V_O near the Al2O3/In0.5Ga0.5As(001) interface (As-terminated In0.5Ga0.5As) (1.0 Å into the amorphous Al2O3 from interface 1, the upper As-terminated (001) face of In0.5Ga0.5As against Al2O3, total charge +1, reaction: H in the O vacancy → the vacancy + H on a nearby anion) was studied in hybrid DFT (HSE06) (remark: one path at one site in one model; more than one step, with one saddle converged; not checked against measurements), where its forward barrier equals 2.02 eV and its reverse barrier equals 0.54 eV.
a trivalent silicon defect (neighbors: 2 Ge + 1 Si) near the interface of Si-lattice-matched strained Si0.75Ge0.25(001) with a HfO2-on-SiO2 dielectric (0.6 Å into the Si0.75Ge0.25 from interface 4, the lower (001) face of Si0.75Ge0.25 against SiO2, total charge 0, reaction: Si-F + H2O → Si-OH + HF) was studied in RPBE (remark: one path at one site in one model; not checked against measurements), where its forward barrier equals 1.45 eV, its reverse barrier equals 1.24 eV and its reaction energy (final less initial state) equals 0.21 eV.
a regular Al-O bond near the interface of amorphous Al2O3 on amorphous InGaZnO4 (0.8 Å into the amorphous Al2O3 from interface 2, total charge 0, reaction: Al-O + H2 → Al-H + H-O) was studied in DFT (r2SCAN) (remark: one path at one site in one model; a doubtful saddle; no saddle lies above both ends; not checked against measurements), where its forward barrier equals 0.56 eV and its reverse barrier equals 0.00 eV.
a regular Si-O bond near the interface of SiO2 on Si(001) (0.7 Å into the amorphous SiO2 from interface 1, total charge 0, reaction: among the atoms of Si-O + H2O, a step that breaks O-H and forms Si-O and O-H) was studied in hybrid DFT (HSE06) (remark: one path at one site in one model; a more direct path may be much lower; the reactants have a lower arrangement; not checked against measurements), where its forward barrier equals 1.08 eV.
a Si dangling bond back-bonded to three O atoms near the interface of SiO2 on the polar (0001) and (000-1) faces of 4H-SiC (4.6 Å into the amorphous SiO2 from interface 1, the Si face, (0001), of 4H-SiC against SiO2, total charge 0, reaction: Si-H + NH3 → Si-NH2 + H2) was studied in hybrid DFT (HSE06) (remark: one path at one site in one model; an end point may not be fully relaxed; more than one step, with one saddle converged; the path dips below its start; not checked against measurements), where its forward barrier equals 1.95 eV.
oxygen vacancy near the a-Al2O3/a-InGa3Zn2O8 interface (0.3 Å into the amorphous InGa3Zn2O8 from interface 1, total charge +1, reaction: H in the O vacancy → the vacancy + H on a nearby anion) was studied in hybrid DFT (HSE06) (remark: one path at one site in one model; not checked against measurements), where its forward barrier equals 1.67 eV, its reverse barrier equals 1.87 eV and its reaction energy (final less initial state) equals -0.19 eV.
Within hybrid DFT (HSE06), a regular Si-O bond near the interface of amorphous HfO2 on amorphous SiO2 (1.3 Å into the amorphous SiO2 from interface 1, total charge 0, reaction: Si-O + HF → Si-F + H-O) (remark: one path at one site in one model; an end point may not be fully relaxed; more than one step, with one saddle converged; the path dips below its start; not checked against measurements) is found to have a forward barrier of 1.33 eV.
Within HISS, near-interface Si dangling bond (back bonds: 2 Si, 1 O) in a HfO2/SiO2/Si(001) stack (0.5 Å into the Si from interface 4, the lower (001) face of Si against SiO2, total charge +1, reaction: Si-H + H on an anion → bare Si + H2) (remark: one path at one site in one model; the reactants have a lower arrangement; the same calculation in HSE06 missed its lab check) is found to have a forward barrier of 1.06 eV and a reaction energy (final less initial state) of 0.37 eV.
Within DFT (r2SCAN), trivalent Si center back-bonded to two N atoms and one O atom near the Si(001)/Si4O5N2 interface (1.9 Å into the amorphous Si4O5N2 from interface 1, total charge 0, reaction: Si• + HCl → Si-Cl + H) (remark: one path at one site in one model; an end point may not be fully relaxed; not checked against measurements) is found to have a forward barrier of 0.85 eV, a reverse barrier of 0.50 eV and a reaction energy (final less initial state) of 0.35 eV.
Within DFT (r2SCAN), non-defect O atom near the interface of a-InGa3Zn2O8 with an a-HfO2 overlayer (6.3 Å into the amorphous InGa3Zn2O8 from interface 1, total charge +1, reaction: O-H → H on another O, sought towards the channel's middle) (remark: one path at one site in one model; not checked against measurements) is found to have a forward barrier of 0.04 eV, a reverse barrier of 0.05 eV and a reaction energy (final less initial state) of -0.01 eV.
a regular O atom near the interface of amorphous SiO2 on amorphous InGaZnO4 (model 2) (5.7 Å into the amorphous SiO2 from interface 1, total charge +1, reaction: O-H → H on another O, sought towards the channel's middle) was studied in HISS (remark: one path at one site in one model; may include a change elsewhere in the stack; not checked against measurements), where its forward barrier equals 1.08 eV, its reverse barrier equals 1.23 eV and its reaction energy (final less initial state) equals -0.15 eV.
an N dangling bond (backed by two Si) near the interface of Si3N4 on Si(001) (1.6 Å into the amorphous Si3N4 from interface 2, total charge 0, reaction: N-H → bare N + H in a nearby bond) was studied in RPBE (remark: one path at one site in one model; not checked against measurements), where its forward barrier equals 2.78 eV, its reverse barrier equals 0.79 eV and its reaction energy (final less initial state) equals 1.99 eV.
Within DFT (r2SCAN), a silicon dangling bond with back bonds to two oxygen atoms and one silicon atom near the interface of SiO2 with Si0.75Ge0.25(110) strained to match the silicon lattice (1.4 Å into the amorphous SiO2 from interface 1, total charge 0, reaction: Si-H → bare Si + H on a nearby anion) (remark: one path at one site in one model; the same calculation in HSE06 missed its lab check) is found to have a forward barrier of 3.39 eV, a reverse barrier of 0.84 eV and a reaction energy (final less initial state) of 2.56 eV.
Within hybrid DFT (HSE06), an undercoordinated As with one dangling bond, two bonds to Ga and one to Al near the interface of Al2O3-capped, As-terminated GaAs(001) (1.0 Å into the GaAs from interface 2, the lower As-terminated (001) face of GaAs against Al2O3, total charge 0, reaction: As-H → bare As + H in a nearby bond) (remark: one path at one site in one model; the bonds that change differ from those named; not checked against measurements) is found to have a forward barrier of 1.69 eV.
an unsaturated bond on a Si atom bonded to three N atoms, close to the interface of Si3N4 on the polar faces of GaN (1.0 Å into the amorphous Si3N4 from interface 2, the N face, (000-1), of GaN against Si3N4, total charge +1, reaction: Si-H + H on an anion → bare Si + H2) was studied in hybrid DFT (HSE06) (remark: one path at one site in one model; the bonds that change differ from those named; not checked against measurements), where its forward barrier equals 1.91 eV, its reverse barrier equals 0.37 eV and its reaction energy (final less initial state) equals 1.53 eV.
a vacant O site near the interface of the Hf0.5Zr0.5O2/SiO2 stack on the (001) face of Si (0.1 Å into the amorphous Hf0.5Zr0.5O2 from interface 2, the first interface of SiO2 with Hf0.5Zr0.5O2, total charge 0, reaction: the O vacancy + H2 → 2 H on its cations) was studied in r2SCAN+rVV10 (remark: one path at one site in one model; not checked against measurements), where its forward barrier equals 0.13 eV, its reverse barrier equals 1.79 eV and its reaction energy (final less initial state) equals -1.66 eV.
Within r2SCAN+rVV10, oxygen vacancy near the a-Al2O3/a-InGaZn4O7 interface (1.4 Å into the amorphous InGaZn4O7 from interface 2, total charge 0, reaction: the O vacancy + H2 → 2 H on its cations) (remark: one path at one site in one model; the reactants have a lower arrangement; not checked against measurements) is found to have a forward barrier of 0.56 eV and a reaction energy (final less initial state) of -0.64 eV.
Within LC-ωPBE, a Si dangling bond (backed by three Si, a centre of the Pb family) near the interface of Si2N2O on Si(001) (0.8 Å into the Si from interface 1, total charge 0, reaction: Si• + HF → Si-F + H) (remark: one path at one site in one model; the released atom ends up bonded, not free; an end point may not be fully relaxed; the path dips below its start; not checked against measurements) is found to have a forward barrier of 0.94 eV and a reaction energy (final less initial state) of -1.20 eV.
an O vacancy near the interface of amorphous SiO2 on β-Ga2O3(-201) (1.0 Å into the β-Ga2O3 from interface 1, total charge 0, reaction: the O vacancy + H2 → 2 H on its cations) was studied in r2SCAN+rVV10 (remark: one path at one site in one model; not checked against measurements), where its forward barrier equals 1.73 eV, its reverse barrier equals 1.90 eV and its reaction energy (final less initial state) equals -0.16 eV.
Si_2O≡Si dangling bond near the Si(001)/HfO2 interface (0.4 Å into the Si from interface 1, the upper (001) face of Si against HfO2, total charge 0, reaction: Si-H → bare Si + H on a nearby anion) was studied in HISS (remark: one path at one site in one model; the same calculation in HSE06 missed its lab check), where its forward barrier equals 1.96 eV.
the •Ge≡O3 defect near the GeO2/Ge(001) interface (3.7 Å into the amorphous GeO2 from interface 2, total charge 0, reaction: Ge-H + H′2 → Ge-H′ + HH′) was studied in hybrid DFT (HSE06) (remark: one path at one site in one model; not checked against measurements), where its forward barrier equals 3.26 eV.